Computed values

With LAK on r2SCAN geometries, we obtain for an O atom (bonded to 1 In, 1 Ga and 1 Zn at 1.83 to 2.08 Å) in amorphous InGaZnO4 of low density (4.75 g/cm³) (defect-free, quenched sample 4) (remark: such values missed their lab check; a learned potential made the glass) a quadrupole coupling C_Q of ¹⁷O of -4.34 MHz.